Task: estimate the ωB97X-D3(BJ) result for gaseous SiOBr2 (name: dibromooxosilicon).
Answer: harmonic wavenumber of normal mode 1 of 6 in order of increasing frequency 131 cm^-1, harmonic wavenumber of normal mode 2 of 6 in order of increasing frequency 234 cm^-1, harmonic wavenumber of normal mode 3 of 6 in order of increasing frequency 272 cm^-1, harmonic wavenumber of normal mode 4 of 6 in order of increasing frequency 379 cm^-1, harmonic wavenumber of normal mode 5 of 6 in order of increasing frequency 546 cm^-1 and harmonic wavenumber of normal mode 6 of 6 in order of increasing frequency 1290 cm^-1